{"formula": "dissociation of gaseous Mo(CO)2(N2) into Mo(CO)(N2) and CO", "xc": "r²SCAN-D4//ωB97X-D3(BJ)", "remark": "not checked against measurements; a ground state's spin is unsure", "D_0 [eV]": 2.50}
{"formula": "gas-phase dissociation As(iPr)Cl2 → AsCl2 + iPr", "xc": "B2GP-PLYP-D3(BJ)//ωB97X-D3(BJ)", "remark": "not checked against measurements", "D_0 [eV]": 2.50}
{"formula": "gas-phase SO(OH)2 fragmenting into S(OH)2 and atomic oxygen", "case": "parent molecule: sulfurous acid", "xc": "CCSD(T)//ωB97X-D3(BJ)", "remark": "not checked against measurements", "D_0 [eV]": 4.89}
{"formula": "the gas-phase dissociation ZnCl(NSi2H6) → ZnCl + NSi2H6", "xc": "CCSD(T)//ωB97X-D3(BJ)", "remark": "not checked against measurements", "D_0 [eV]": 4.14}